Y-Sc-Pd compound YSc₂Pd₃ [P4/mmm] / PET-OMat-S (machine-learned potential) / frequency of the lowest Γ-point optical mode (negative values denote imaginary frequencies): 62.26 cm-1